DFT results

Tricarbonyl(trimethylenemethane)ruthenium adsorbed on H-passivated 4H-SiC(0001) with one H atom per top-layer Si (0.98 nm² of surface per supercell) was studied in rev-vdW-DF2//r2SCAN+rVV10 (remark: not checked against measurements; on the hexagonally stacked one of this polytype's two terraces), where its molecular adsorption energy (negative if bound) equals -0.31 eV.
Within r2SCAN+rVV10, the reaction Ru(tmm)(CO)3 → Ru(tmm)(CO)2* + CO* (Ru(tmm)(CO)3 = tricarbonyl(trimethylenemethane)ruthenium) at a full inhibitor layer of pyridine (bound by pyridine → C5H4N* + ½ H2; 4.2 per nm²) on pristine Pt(111) (1.67 nm² of surface per supercell) (remark: an unconfirmed saddle) is found to have a reacting Ru-C distance at the transition state of 3.59 Å and a reacting C-Pt distance at the transition state of 4.20 Å.
Within ωB97M-V//r2SCAN+rVV10, Si(NCO)4 adsorbed on methylated amorphous SiO2 (a model of SiOCH), with 2.8 Si-CH3 and 1.4 OH per nm² (1.45 nm² cell) (remark: not checked against measurements; one patch of a glass that a learned potential made; the slab may have a lower form) is found to have a molecular adsorption energy (negative if bound) of -0.98 eV.
Within transition-state theory on r2SCAN+rVV10, the reaction N-[C6H12BO2]* + HfCl4 → N-HfCl3* + [C6H12BO2]Cl at a full inhibitor layer of pinacolborane (bound by HBpin + H* → BC6H12O2* + H2; 1.7 per nm²), less one molecule per cell, on a-Si3N4 with an areal density of 4.3 per nm² for NH2 and 4.3 per nm² for NH (cell footprint 1.16 nm², gas pressure set to 10 Pa) (remark: not checked against measurements; its edge-sharing tetrahedra may be unusually reactive; one patch of a glass that a learned potential made; the slab has a lower form; with estimated vibrations) is found to have a log10 of the net rate per site in s⁻¹, ignoring competing reactions (150 °C) of -15.5, a log10 of the net rate per site in s⁻¹, ignoring competing reactions (250 °C) of -10.1 and a log10 of the net rate per site in s⁻¹, ignoring competing reactions (350 °C) of -6.3.
Within transition-state theory on rev-vdW-DF2//r2SCAN+rVV10, the reaction MoF6 → MoF5* + F* at a full inhibitor layer of ethanol (bound by EtOH → C2H5O* + ½ H2; 6.7 per nm²) on bare W(110) (1.48 nm² cell, gas at 10 Pa) (remark: not checked against measurements; from a constrained structure, not a true saddle; the rate leaves out the wait in a deeper state, so may be far too fast; the top may be a constrained point on the way into the layer; with estimated vibrations) is found to have a log10 of the reverse rate constant in s⁻¹ (400 °C) of 2.3 and a log10 of the reaction probability per collision (400 °C) of -2.4.
Within transition-state theory on r2SCAN+rVV10, tris(acetylacetonato)ruthenium adsorbed on a full inhibitor layer of aniline (bound by aniline → C6H6N* + ½ H2; 1.9 per nm²), less one molecule per cell, on bare Ru(0001) (1.57 nm² cell, gas at 10 Pa) (remark: not checked against measurements; with estimated vibrations) is found to have a log10 of the equilibrium fractional coverage by the intact molecule, ignoring reactions (250 °C) of 0.0.
The reaction MoCl5 → MoCl4* + Cl* at a full inhibitor layer of trimethoxy(propyl)silane (bound by Si(nPr)(OMe)3 + H* → SiC5H13O2* + CH4O; 2.5 per nm²) on amorphous HfO2 with 6.7 OH per 100 Å² of surface (1.19 nm² of surface per supercell) was studied in optB88-vdW//r2SCAN+rVV10 (remark: not checked against measurements; from a constrained structure, not a true saddle; one patch of a glass that a learned potential made), where its transition-state energy (relative to the separated reactants) equals 0.87 eV, its activation barrier (from the adsorbed state) equals 1.70 eV and its shift of the transition-state energy by the inhibitor (inhibited less uninhibited surface, each at its best site) equals 3.23 eV.
Within transition-state theory on r2SCAN+rVV10 (no better than guessing on published processes), the initial uptake of tetrakis(ethylmethylamido)hafnium with no inhibitor on bare Cu(111) versus amorphous HfO2 with 6.7 F per nm² (precursor at 10 Pa) (remark: this method missed its lab check on sticking probabilities; first steps on ideal surfaces, not a film's selectivity; one patch of a glass that a learned potential made; the slab has a lower form; this approach missed its lab check on selectivity; uptake on Cu(111) may be too high; uptake on fluorinated HfO2 may be too high) is found to have a log10 of the uptake rate on Cu(111) over that on fluorinated HfO2 (150 °C) of 0.0 and a log10 of the uptake rate on Cu(111) over that on fluorinated HfO2 (250 °C) of 0.0.
The reaction butanal → C4H7O* + H* (by C-H scission, with the H going to the surface's N) on clean distorted cubic-phase TaN(100) (cell footprint 1.54 nm², gas pressure set to 10 Pa) was studied in transition-state theory on optB88-vdW//r2SCAN+rVV10 (remark: r2SCAN+rVV10 missed its lab check on sticking probabilities; a bond of the adsorbed molecule is much longer than in the gas; its electronic state is in doubt; the ideal slab's distortion is peculiar to this cell), where its log10 of the rate constant of the reaction from the adsorbed state in s⁻¹ (250 °C) equals 0.9.
Within transition-state theory on optB88-vdW//r2SCAN+rVV10, the reaction O-H* + GaCl3 → O-GaCl2* + HCl at a full inhibitor layer of aniline (bound by aniline + OH* → C6H6N* + H2O; 4.5 per nm²), less one molecule per cell, on amorphous Al2O3 with 7.2 OH per nm² (1.11 nm² cell, gas at 10 Pa) (remark: not checked against measurements; one patch of a glass that a learned potential made; the slab has a lower form; with estimated vibrations) is found to have a log10 of the net rate per site in s⁻¹, ignoring competing reactions (150 °C) of 1.6, a log10 of the net rate per site in s⁻¹, ignoring competing reactions (250 °C) of 1.8 and a log10 of the net rate per site in s⁻¹, ignoring competing reactions (350 °C) of 1.3.
Within rev-vdW-DF2//r2SCAN+rVV10, the reaction [C4H6O2]H* + RuO4 → [C4H6O2]ORuO2(OH)* at a full inhibitor layer of butanoic acid (bound by nPrCOOH → C4H7O2* + ½ H2; 5.6 per nm²) on clean TiN(100) (1.78 nm² of surface per supercell) (remark: not checked against measurements) is found to have a reaction energy (from the separated reactants to the adsorbed products) of -0.74 eV.
Within ωB97M-V//r2SCAN+rVV10, the reaction O-H* + Ru(EtCp)2 → O-Ru(EtCp)* + EtCpH (Ru(EtCp)2 = bis(ethylcyclopentadienyl)ruthenium) on hexagonal-phase La2O3(0001) hydroxylated to 10.0 OH groups/nm² (1.20 nm² of surface per supercell) (remark: not checked against measurements; the slab has a lower form; the surface has many forms, and lower ones may exist) is found to have a reaction energy (from the separated reactants to the adsorbed products) of 1.29 eV, a reaction energy (from the separated reactants to the separated products) of 1.93 eV and a desorption energy of the gaseous product of 0.64 eV.
Within transition-state theory on r2SCAN+rVV10, the reaction Ru(EtCp)* + H2 → RuH(EtCp)* + H* (with that H on an atom that held the fragment) on hydroxylated monoclinic ZrO2(-111), with 4.5 bridging OH per nm², carrying the product of O-H* + Ru(EtCp)(dmpd) → O-Ru(EtCp)* + Hdmpd (cell footprint 1.33 nm², gas pressure set to 10 Pa) (remark: not checked against measurements; a barrierless path may exist; includes a rearrangement of the surface; the adsorbed and transition states count from slightly different forms of the surface; the reference surface relaxed to a lower form; the surface rearranged as it relaxed; with estimated vibrations) is found to have a Arrhenius activation energy of the reaction from the adsorbed state (250 °C) of 0.31 eV, a log10 of the prefactor of the reaction from the adsorbed state in s⁻¹ (250 °C) of 12.0, a log10 of the rate constant of the reaction from the adsorbed state in s⁻¹ (250 °C) of 9.0 and a log10 of the forward rate per site in s⁻¹, ignoring the reverse reaction (250 °C) of -0.3.
The reaction HfCl4 → HfCl3* + Cl* at a full inhibitor layer of butanethiol (bound by BuSH → C4H9S* + ½ H2; 5.0 per nm²), less one molecule per cell, on (2×1)-O/Mo(110) with 1/2 ML of O at 3-fold sites (cell footprint 1.82 nm², gas pressure set to 10 Pa) was studied in transition-state theory on r2SCAN+rVV10 (remark: not checked against measurements; from a constrained structure, not a true saddle; the inhibitors move aside, over an unknown barrier; the product can fall back, so it assumes a further step that takes 1 s; the reference layer relaxed to a lower form; the top may be a constrained point on the way into the layer; with estimated vibrations), where its log10 of the net rate per site in s⁻¹, ignoring competing reactions (150 °C) equals -2.5, its log10 of the net rate per site in s⁻¹, ignoring competing reactions (250 °C) equals -4.6 and its log10 of the net rate per site in s⁻¹, ignoring competing reactions (350 °C) equals -6.0.
Tris(acetylacetonato)rhodium adsorbed on pristine Cu(111) (1.48 nm² of surface per supercell) was studied in optB88-vdW//r2SCAN+rVV10 (remark: not checked against measurements; a lower, reacted state exists), where its molecular adsorption energy (negative if bound) equals -0.80 eV.
Within r2SCAN+rVV10, the reaction O-[C3H9Si]* + MoCl5 → O-MoCl4* + [C3H9Si]Cl at a full inhibitor layer of (dimethylamino)trimethylsilane (bound by SiMe3(NMe2) + H* → SiC3H9* + C2H7N; 2.3 per nm²) on hydroxylated rutile SnO2 (110) slab with 4.7 terminal OH/nm² and 4.7 bridging OH/nm² (1.29 nm² of surface per supercell) (remark: not checked against measurements; from a constrained structure, not a true saddle; sensitive to the slab's thickness) is found to have a transition-state energy (relative to the separated reactants) of 2.45 eV and an activation barrier (from the adsorbed state) of 2.85 eV.